Simulation summary

Crystal; System; Functional; Remark; Initial-state In 1s binding-energy shift (relative to its element's mean in the defect-free film) [eV]; Initial-state In 1s binding-energy shift (relative to the same atom without the defect) [eV]
amorphous InGaZnO4; "In atom (neighbours O at 2.09, 2.10, 2.12, 2.17 and 2.50 Å; nearest metal In at 3.18 Å; 2.4 Å from the defect) at an O vacancy (charge +2; the missing O was bonded to 3 In and 1 Zn; nearest metals In at 2.1 Å, Zn at 2.2 Å, In at 2.4 Å, In at 2.9 Å and Ga at 3.0 Å)"; DFT (r2SCAN); "not checked against measurements; a learned potential made the glass; without the cell's charged background, about 0.2 eV higher per unit of positive charge; with the core hole its sign may differ"; 0.58; 0.57
amorphous mixed oxide of indium, gallium and zinc in the atomic proportions 4:1:1; "In atom (neighbours O at 2.07, 2.11, 2.16 and 2.21 Å; H at 1.80 Å; nearest metal Ga at 3.03 Å; 1.6 Å from the defect) at an O vacancy holding two H (charge +2; as one H on metal and a hydroxyl; the missing O was bonded to 2 In, 1 Ga and 1 Zn; nearest metals In at 1.6 Å, Ga at 2.4 Å, In at 2.5 Å, Zn at 2.8 Å and In at 3.7 Å)"; DFT (r2SCAN); "not checked against measurements; a learned potential made the glass; without the cell's charged background, about 0.2 eV higher per unit of positive charge; with the core hole its sign may differ"; 0.24; 0.65
amorphous mixed oxide of indium, gallium and zinc in the atomic proportions 10:1:1; "In atom (bonded to 6 O; 3.56 Å from the defect) at an O vacancy (charge +2; the missing O was bonded to 3 In and 1 Zn; nearest metals Zn at 2.1 Å, In at 2.2 Å, In at 2.3 Å, In at 2.3 Å and Ga at 3.4 Å)"; DFT (r2SCAN); "not checked against measurements; a learned potential made the glass; without the cell's charged background, about 0.2 eV higher per unit of positive charge; with the core hole its sign may differ"; -0.05; -0.06
amorphous In-Ga-Zn oxide (In:Ga:Zn = 2:1:1); "In atom (bonded to 6 O; 2.79 Å from the defect) at interstitial H (charge +1; as a hydroxyl; nearest metals In at 2.7 Å, In at 2.7 Å, In at 2.8 Å, In at 3.2 Å and Ga at 3.4 Å)"; DFT (r2SCAN); "not checked against measurements; a learned potential made the glass; without the cell's charged background, about 0.2 eV higher per unit of positive charge; with the core hole its sign may differ"; -0.33; 0.28
a-In-Zn-O (cation ratio In:Zn = 2:1); "In atom (bonded to 5 O; 3.87 Å from the defect) at an O vacancy holding one H (charge -1; as H on metal; the missing O was bonded to 3 In and 1 Zn; nearest metals In at 1.8 Å, In at 2.0 Å, Zn at 2.1 Å, In at 3.2 Å and In at 3.4 Å)"; DFT (r2SCAN); "not checked against measurements; a learned potential made the glass; it may ionize in a larger cell; metals trap two of the electrons, and in HSE06 such forms are almost never as stable as charge +1; includes a lasting rearrangement of the glass; without the cell's charged background, about 0.2 eV higher per unit of positive charge; with the core hole its sign may differ"; 0.31; 0.18
a-In-Ga-O (cation ratio In:Ga = 3:1); "In atom (bonded to 4 O and 2 H; to 5 O without the defect; 1.91 Å from the defect) at an O vacancy holding two H (charge 0; as two H on metals; the missing O was bonded to 3 In; nearest metals In at 1.9 Å, In at 2.1 Å, In at 2.1 Å, In at 3.7 Å and In at 3.7 Å)"; DFT (r2SCAN); "not checked against measurements; a learned potential made the glass; with the core hole its sign may differ"; 0.32; 0.64
amorphous In-Ga-Zn oxide (In:Ga:Zn = 4:2:3); "In atom (bonded to 5 O; 3.79 Å from the defect) at interstitial H (charge +1; as a hydroxyl; nearest metals Zn at 2.4 Å, In at 2.5 Å, Zn at 2.5 Å, In at 2.6 Å and In at 2.6 Å)"; DFT (r2SCAN); "not checked against measurements; a learned potential made the glass; without the cell's charged background, about 0.2 eV higher per unit of positive charge; with the core hole its sign may differ"; -0.03; 0.01
amorphous mixed oxide of indium, gallium and zinc in the atomic proportions 3:1:1; "In atom (bonded to 4 O; to 5 O without the defect; 2.77 Å from the defect) at interstitial H (charge -1; as H on metal; nearest metals In at 1.8 Å, In at 2.2 Å, Ga at 2.6 Å, In at 2.8 Å and In at 3.4 Å)"; DFT (r2SCAN); "not checked against measurements; a learned potential made the glass; usually not the lowest form at this charge; includes a lasting rearrangement of the glass; without the cell's charged background, about 0.2 eV higher per unit of positive charge; with the core hole its sign may differ"; -0.05; -0.22
amorphous mixed oxide of indium, gallium and zinc in the atomic proportions 5:1:3; "In atom (bonded to 6 O; 2.53 Å from the defect) (the higher in shift of 2 such) at interstitial H (charge +1; as a hydroxyl; nearest metals In at 2.5 Å, In at 2.5 Å, In at 3.0 Å, In at 3.0 Å and In at 3.0 Å)"; DFT (r2SCAN); "not checked against measurements; a learned potential made the glass; without the cell's charged background, about 0.2 eV higher per unit of positive charge; with the core hole its sign may differ"; -0.06; -0.32
amorphous mixed oxide of indium, gallium and zinc in the atomic proportions 5:1:6; "In atom (bonded to 6 O; 3.93 Å from the defect) at an O vacancy holding two H (charge 0; as two H on metals; the missing O was bonded to 1 In, 1 Ga and 1 Zn; nearest metals Zn at 1.9 Å, Ga at 1.9 Å, In at 2.3 Å, Zn at 3.4 Å and Zn at 3.5 Å)"; DFT (r2SCAN); "not checked against measurements; a learned potential made the glass; with the core hole its sign may differ"; 0.09; -0.23
a-In-Zn-O (cation ratio In:Zn = 1:1); "In atom (bonded to 4 O and 1 H; to 5 O without the defect; 2.17 Å from the defect) at an O vacancy holding one H (charge +1; as H on metal; the missing O was bonded to 4 In; nearest metals In at 2.1 Å, In at 2.2 Å, In at 2.8 Å, Zn at 3.2 Å and In at 3.2 Å)"; DFT (r2SCAN); "not checked against measurements; a learned potential made the glass; includes a lasting rearrangement of the glass; without the cell's charged background, about 0.2 eV higher per unit of positive charge; with the core hole its sign may differ"; 0.59; 0.25